Simulation summary

* Mg$_{4}$Rh$_{7}$As$_{6}$ [No. 229], DFT-r2SCAN optimised crystal structure: r²SCAN product ρλ of resistivity and mean free path (constant mean free path) 28.1 ×10⁻¹⁶ Ω m²